{"formula": "methylated amorphous SiO2 as a model for SiOCH, with 2.8 Si–CH3 nm⁻² and 1.4 OH nm⁻²", "case": "Hf(NO3)4 adsorbed, 1.45 nm² cell, gas at 10 Pa", "xc": "transition-state theory on optB88-vdW//r2SCAN+rVV10", "remark": "not checked against measurements; one patch of a glass that a learned potential made; the slab may have a lower form", "log10 of the equilibrium fractional coverage by the intact molecule, ignoring reactions (250 °C)": -5.1}
{"formula": "clean ruthenium (0001) surface", "case": "MoO2Cl2 adsorbed on a full inhibitor layer of butanethiol (bound by BuSH → C4H9S* + ½ H2; 5.7 per nm²), less one molecule per cell,, 1.57 nm² cell, gas at 10 Pa", "xc": "transition-state theory on rev-vdW-DF2//r2SCAN+rVV10", "remark": "not checked against measurements; it binds more strongly between the inhibitors; the adsorbed precursor is ionized, so this holds only at about one per cell; with estimated vibrations", "log10 of the equilibrium fractional coverage by the intact molecule, ignoring reactions (400 °C)": -7.2}
{"formula": "a-Si3N4 surface bearing 4.3 NH2 groups and 4.3 NH groups per nm²", "case": "tricarbonyl(trimethylenemethane)ruthenium adsorbed on a full inhibitor layer of hexafluoroacetylacetone (enol) (bound by Hhfac + NH2* → C5HO2F6* + NH3; 1.7 per nm²), less one molecule per cell,, 1.16 nm² cell, gas at 10 Pa", "xc": "transition-state theory on ωB97M-V//r2SCAN+rVV10", "remark": "not checked against measurements; one patch of a glass that a learned potential made; the slab has a lower form; with estimated vibrations", "log10 of the equilibrium fractional coverage by the intact molecule, ignoring reactions (250 °C)": -6.5}
{"formula": "clean tungsten (110) surface", "case": "bis(tert-butylimido)bis(dimethylamido)molybdenum adsorbed on a full inhibitor layer of butanethiol (bound by BuSH → C4H9* + S* + ½ H2; 2.7 per nm²), less one molecule per cell,, 1.48 nm² cell, gas at 10 Pa", "xc": "transition-state theory on r2SCAN+rVV10", "remark": "not checked against measurements; with estimated vibrations", "log10 of the equilibrium fractional coverage by the intact molecule, ignoring reactions (250 °C)": -6.3}
{"formula": "amorphous Al2O3 with 7.2 OH per nm²", "case": "Mo(CO)6 adsorbed on a full inhibitor layer of butylamine (bound by BuNH2 + OH* → C4H10N* + H2O; 3.6 per nm²), less one molecule per cell,, 1.11 nm² cell, gas at 10 Pa", "xc": "transition-state theory on r2SCAN+rVV10", "remark": "not checked against measurements; one patch of a glass that a learned potential made; the slab has a lower form; with estimated vibrations", "log10 of the equilibrium fractional coverage by the intact molecule, ignoring reactions (250 °C)": -7.0}
{"formula": "clean copper (111) surface", "case": "methoxo(methyl)bis(methylcyclopentadienyl)hafnium adsorbed, 1.48 nm² cell, gas at 10 Pa", "xc": "transition-state theory on rev-vdW-DF2//r2SCAN+rVV10", "remark": "this method missed its lab check on desorption", "log10 of the equilibrium fractional coverage by the intact molecule, ignoring reactions (250 °C)": -6.2}
{"formula": "bare TiN(100)", "case": "H2 adsorbed on a full inhibitor layer of hexamethyldisilazane (bound by SiMe3(NHSiMe3) → Si2C6H18N* + ½ H2; 1.7 per nm²), 1.78 nm² cell, gas at 10 Pa", "xc": "transition-state theory on rev-vdW-DF2//r2SCAN+rVV10", "remark": "r2SCAN+rVV10 missed its lab check on layers' densities and losses", "log10 of the equilibrium fractional coverage by the intact molecule, ignoring reactions (250 °C)": -6.3}
{"formula": "amorphous HfO2 with 6.7 OH per nm²", "case": "MoO2Cl2 adsorbed on a full inhibitor layer of aniline (bound by aniline + OH* → C6H6N* + H2O; 4.2 per nm²), 1.19 nm² cell, gas at 10 Pa", "xc": "transition-state theory on r2SCAN+rVV10", "remark": "not checked against measurements; one patch of a glass that a learned potential made; with estimated vibrations", "log10 of the equilibrium fractional coverage by the intact molecule, ignoring reactions (400 °C)": -9.5}
{"formula": "bare Mo(110)", "case": "GaCl3 adsorbed on a full inhibitor layer of aniline (bound by aniline → C6H6N* + ½ H2; 2.6 per nm²), 1.54 nm² cell, gas at 10 Pa", "xc": "transition-state theory on optB88-vdW//r2SCAN+rVV10", "remark": "not checked against measurements; with estimated vibrations", "log10 of the equilibrium fractional coverage by the intact molecule, ignoring reactions (250 °C)": -0.2}